Calculated properties

Q: What does HSE06 give for Nb2Al (I4/mmm, No. 139)?
A: The calculated electronic band gap is 0.00 eV.
Experiment gives Nb2Al (phase not stated) a band gap of 0 eV (metallic, no gap).

Q: What does rSCAN give for Ti3Pd2PtGe2Si (Amm2, No. 38)?
A: The DOS near EF (about ±0.2 eV) is 0.490 states/eV per atom.

Q: What does PBEsol give for Ni3Sn2Bi (Cmcm)?
A: The heat of formation is -0.23 eV/atom.

Q: What does MACE-MPA-0 (machine-learned potential) give for CoAuAgIn (F-43m) (remark: not the ground state)?
A: The heat of formation is 0.15 eV/atom.